Sc$_{3}$C$_{2}$ [#166] by MACE-MPA-0 (machine-learned potential) -> heat of formation -0.50 eV atom⁻¹
CeCuHf$_{2}$N$_{4}$ [#63], +2.4% biaxial strain in the (001) plane by HISS -> net magnetic moment μ 0.12 μ_B/atom
aluminum (Al) [#166], at 5 GPa by AM05 (remark: doubtful: it includes the strain energy of another functional's geometry) -> enthalpy relative to the bcc phase -86.91 meV atom⁻¹
LaV2Si2C [P4/mmm] by r2SCAN -> mean atomic volume 15.4 Å³ per atom